Task: estimate the r2SCAN meta-GGA result for ZrTi2Sb3 in Pmc21.
Answer: main component Vzz of the EFG tensor at Zr 2.48 ×10²¹ V/m², Zr quadrupolar asymmetry parameter ηQ 0.87, Zr quadrupolar coupling constant CQ (absolute value) 10.6 MHz and highest NQR transition frequency for Zr 2.85 MHz

Q: What does r2SCAN meta-GGA give for Sr4Nb3O10(PO4) in P1?
A: The main component Vzz of the EFG tensor at P is 3.19 ×10²¹ V/m² and the P quadrupolar asymmetry parameter ηQ is 0.61.

Task: estimate the r²SCAN+rVV10 result for Cs3LiU2Te6 in C2/m.
Answer: main component Vzz of the EFG tensor at Li 0.01 ×10²¹ V/m²

Q: What does r2SCAN meta-GGA give for ThCr2Si2-type BaCo2As2 in I4/mmm?
A: The main component Vzz of the EFG tensor at Ba is -8.24 ×10²¹ V/m², the Ba quadrupolar asymmetry parameter ηQ is 0.18, the Ba quadrupolar coupling constant CQ (absolute value) is 47.0 MHz, the highest NQR transition frequency for Ba is 23.6 MHz, the main component Vzz of the EFG tensor at Co is -1.74 ×10²¹ V/m² and the Co quadrupolar asymmetry parameter ηQ is 0.87.

Q: What does r2SCAN meta-GGA give for NiSiAsO in P4/nmm?
A: The main component Vzz of the EFG tensor at As is -12.8 ×10²¹ V/m², the As quadrupolar asymmetry parameter ηQ is 0.00, the As quadrupolar coupling constant CQ (absolute value) is 96.4 MHz, the highest NQR transition frequency for As is 48.2 MHz, the main component Vzz of the EFG tensor at O is -0.17 ×10²¹ V/m² and the O quadrupolar asymmetry parameter ηQ is 0.00.

Q: What does r2SCAN meta-GGA give for MoPd14Cu in P4/mmm?
A: The main component Vzz of the EFG tensor at Cu is 1.25 ×10²¹ V/m², the Cu quadrupolar asymmetry parameter ηQ is 0.00, the Cu quadrupolar coupling constant CQ (absolute value) is 6.64 MHz and the highest NQR transition frequency for Cu is 3.32 MHz.

Q: What does r2SCAN meta-GGA give for Sc2(HPO3)3 in P63/m?
A: The main component Vzz of the EFG tensor at Sc is -0.25 ×10²¹ V/m², the Sc quadrupolar asymmetry parameter ηQ is 0.00, the Sc quadrupolar coupling constant CQ (absolute value) is 1.32 MHz, the highest NQR transition frequency for Sc is 0.283 MHz, the main component Vzz of the EFG tensor at H is 1.76 ×10²¹ V/m² and the H quadrupolar asymmetry parameter ηQ is 0.00.

Q: What does r2SCAN meta-GGA give for Sc2Ru5B2Sb in P4/mbm?
A: The main component Vzz of the EFG tensor at Sc is -2.31 ×10²¹ V/m², the Sc quadrupolar asymmetry parameter ηQ is 0.33, the Sc quadrupolar coupling constant CQ (absolute value) is 12.3 MHz, the highest NQR transition frequency for Sc is 2.61 MHz, the main component Vzz of the EFG tensor at B is 0.09 ×10²¹ V/m² and the B quadrupolar asymmetry parameter ηQ is 0.17.

Q: What does r2SCAN meta-GGA give for V3Al in P4/mmm?
A: The main component Vzz of the EFG tensor at Al is 1.17 ×10²¹ V/m², the Al quadrupolar asymmetry parameter ηQ is 0.00, the Al quadrupolar coupling constant CQ (absolute value) is 4.16 MHz and the highest NQR transition frequency for Al is 1.25 MHz.

Q: What does r2SCAN meta-GGA give for ScIr6Al5 in Immm?
A: The main component Vzz of the EFG tensor at Sc is -0.22 ×10²¹ V/m², the Sc quadrupolar asymmetry parameter ηQ is 0.02, the Sc quadrupolar coupling constant CQ (absolute value) is 1.19 MHz and the highest NQR transition frequency for Sc is 0.255 MHz.

Q: What does r2SCAN meta-GGA give for Ca2InGe2 in P4/mbm?
A: The main component Vzz of the EFG tensor at Ca is 1.24 ×10²¹ V/m², the Ca quadrupolar asymmetry parameter ηQ is 0.59, the Ca quadrupolar coupling constant CQ (absolute value) is 1.23 MHz, the highest NQR transition frequency for Ca is 0.253 MHz, the main component Vzz of the EFG tensor at In is -5.81 ×10²¹ V/m² and the In quadrupolar asymmetry parameter ηQ is 0.00.

Q: What does r2SCAN meta-GGA give for MgAg5Ga in P4/mmm?
A: The main component Vzz of the EFG tensor at Mg is 0.29 ×10²¹ V/m², the Mg quadrupolar asymmetry parameter ηQ is 0.00, the Mg quadrupolar coupling constant CQ (absolute value) is 1.38 MHz, the highest NQR transition frequency for Mg is 0.414 MHz, the main component Vzz of the EFG tensor at Ga is 2.41 ×10²¹ V/m² and the Ga quadrupolar asymmetry parameter ηQ is 0.00.